First-principles data

| formula | case | theory | remark | energy relative to the bulk rutile (P42/mnm) phase without strain [meV per cation] | energy of the equally strained crystal that it was cut from relative to the bulk rutile (P42/mnm) phase without strain [meV per cation] |
|---|---|---|---|---|---|
| 6-cation-layer rutile (P42/mnm) TiO₂(101) slab in vacuum | both in-plane lattice parameters strained by +2%, bare faces | HSE06 on r2SCAN+rVV10 geometries | not checked against measurements; these methods wrongly put other TiO2 phases below rutile | 317.1 | 33.6 |